compound & case & method & remark & shortest bond from adsorbate F to surface Ga [Å] \\
\hline
atomic F adsorbed on GaN(0001), with H on three in four of the top Ga atoms & coverage 0.95 per nm² & r2SCAN+rVV10 & a self-trapped state could be lower; the gap nearly closes, so it's sensitive to the cell and method; the slab has an unscreened polarization field; at best metastable, as a reacted form is lower in r2SCAN+rVV10 & 1.76 \\